Simulation summary

reaction HF* → F* + H* on Si/Ti-terminated C54-TiSi2(131) (axes a < b < c) / RPBE//rev-vdW-DF2 / transition-state energy relative to the adsorbed reactant 0.02 eV / ETS − E(gas-phase reactant) -0.49 eV
reaction Mo(Cp)* → Mo* + (Cp)* on Mo(110) / r2SCAN+rVV10//rev-vdW-DF2 (remark: the same calculation in rev-vdW-DF2 missed its lab check) / transition-state energy relative to the adsorbed reactant 0.18 eV
reaction RuO(chd)* → Ru(chd)* + O* on Ru(0001), chd: 1,3-cyclohexadiene / RPBE//rev-vdW-DF2 (remark: the barrier may be far too high, as the path may not begin at the reactant's lowest pose; the top lies below the separated reactants or products) / transition-state energy relative to the adsorbed reactant -0.06 eV
surface step SiI2OC(CH3)(CHC(CH3)(O))* → SiIOC(CH3)(CHC(CH3)(O))* + I* on the Si-terminated CoSi2(111) surface / optB88-vdW//rev-vdW-DF2 (remark: the same calculation in rev-vdW-DF2 missed its lab check) / transition-state energy relative to the adsorbed reactant 0.05 eV
O–P bond scission of PO* to O* + P* over Rh(111) / r2SCAN+rVV10//rev-vdW-DF2 (remark: the same calculation in rev-vdW-DF2 missed its lab check; the slab's lower magnetic state isn't used) / transition-state energy relative to the adsorbed reactant 1.47 eV
elementary step C2H4* → 2CH2* on the Ir(211) surface / optB88-vdW//rev-vdW-DF2 (remark: the same calculation in rev-vdW-DF2 missed its lab check) / transition-state energy relative to the adsorbed reactant 1.08 eV / ETS − E(gas-phase reactant) -0.86 eV
the reaction cyclo[CH2CH2CHCHCH]* → CpH* + H* on Co/Si-terminated CoSi(100) / optB88-vdW//rev-vdW-DF2 (remark: the same calculation in rev-vdW-DF2 missed its lab check) / transition-state energy relative to the adsorbed reactant 1.07 eV
surface reaction CH3C(CH)O_ads → CH3CO_ads + CH_ads over W(110) / rev-vdW-DF2 (remark: this method missed its lab check) / transition-state energy relative to the adsorbed reactant 0.53 eV
reaction Al(acac)(CH3)2* → Al(acac)(CH3)* + CH3* on Al/Ir-terminated IrAl(110), acac: acetylacetonate / r2SCAN+rVV10//rev-vdW-DF2 (remark: the same calculation in rev-vdW-DF2 missed its lab check; a bond is so stretched that an adsorbate may be little more than its pieces) / transition-state energy relative to the adsorbed reactant 0.21 eV
the reaction Mo(HI)(NH)I2* → Mo(NH)I2* + HI* on Mo/N-terminated β-Mo2N(001) / rev-vdW-DF2 (remark: this method missed its lab check; a bond is so stretched that an adsorbate may be little more than its pieces; the program warned about an electronic state; the path may not begin at the reactant's pose; only an estimate, as no saddle converged) / transition-state energy relative to the adsorbed reactant 0.16 eV
reaction SiC* → C* + Si* on Ru/Si-terminated CsCl-type RuSi(110) / optB88-vdW//rev-vdW-DF2 (remark: the same calculation in rev-vdW-DF2 missed its lab check) / transition-state energy relative to the adsorbed reactant 0.67 eV
cyclo[C(CH2CH3)(SiH2)CHCHCHCH]* dissociation to (EtCp)* and SiH2* over Si-terminated IrSi(011) (indexed with b < a < c) / RPBE//rev-vdW-DF2 / transition-state energy relative to the adsorbed reactant 1.05 eV
MoSi2(10-11) surface reaction MoOI3* → MoOI2* + I* (hexagonal crystal structure, Si-terminated slab) / rev-vdW-DF2 (remark: this method missed its lab check; the surface itself rearranges) / transition-state energy relative to the adsorbed reactant 0.01 eV
CH3CH(CH3)O group transfer from adsorbed Al(CH3CH(CH3)O)(CH3) to the Al-terminated Al3Ti(110) surface leaving adsorbed Al(CH3) / RPBE//rev-vdW-DF2 (remark: the saddle has no imaginary mode on a rigid slab) / transition-state energy relative to the adsorbed reactant 0.61 eV
TiH(NH)F(ads) → TiHF(ads) + NH(ads) on mixed-terminated (N/Ti) TiN(100) / RPBE//rev-vdW-DF2 (remark: the saddle has no imaginary mode on a rigid slab) / transition-state energy relative to the adsorbed reactant 2.32 eV
CH3CHCH2(ads) → CH3CCH2(ads) + H(ads) on Si-terminated tetragonal WSi2(112) / r2SCAN+rVV10//rev-vdW-DF2 (remark: the same calculation in rev-vdW-DF2 missed its lab check) / transition-state energy relative to the adsorbed reactant 1.36 eV / ETS − E(gas-phase reactant) -0.18 eV
loss of one H atom from adsorbed CH2CHC to the surface, forming CHCHC* and H*, on Al-terminated RuAl(100) / RPBE//rev-vdW-DF2 / transition-state energy relative to the adsorbed reactant 1.34 eV
decomposition of surface-bound SiH2N(CH3)2 to surface-bound N(CH3)2 and SiH2 on silicon-terminated Mo3Si(110) / RPBE//rev-vdW-DF2 (remark: further bonds break past the saddle) / transition-state energy relative to the adsorbed reactant 0.78 eV
the reaction (Cp)* → cyclo[CCHCHCHCH]* + H* on N-terminated ε-TaN(10-11) / optB88-vdW//rev-vdW-DF2 (remark: the same calculation in rev-vdW-DF2 missed its lab check) / transition-state energy relative to the adsorbed reactant 0.78 eV
the reaction PH3* → PH2* + H* on Al/Rh-terminated RhAl(110) / RPBE//rev-vdW-DF2 (remark: the saddle is mainly another motion than the bond's breaking) / transition-state energy relative to the adsorbed reactant 0.22 eV / ETS − E(gas-phase reactant) -0.88 eV